DFT-r2SCAN run on TaV2Pt8 (space group No. 12) finished: total magnetic moment per atom = 0.00 μB per atom
r²SCAN+rVV10 run on La2Mg2Sb3 (space group No. 12) finished: total magnetic moment per atom = 0.05 μB per atom
r²SCAN+U run on Zn7Mo6O24 (space group No. 2) finished: total magnetic moment per atom = 0.00 μB per atom
r²SCAN+U run on YAg2CuF8 (space group No. 2) finished: total magnetic moment per atom = 0.00 μB per atom
r²SCAN+rVV10 run on NpHI6 (space group No. 12) finished: total magnetic moment per atom = 0.00 μB per atom
r²SCAN+rVV10 run on Ca5PuTe6 (space group No. 12) finished: total magnetic moment per atom = 0.49 μB per atom
DFT-r2SCAN run on V4Fe2N (space group No. 227) finished: total magnetic moment per atom = 0.61 μB per atom
r²SCAN+U run on Rb2WF7 (space group Pmn21) finished: total magnetic moment per atom = 0.10 μB per atom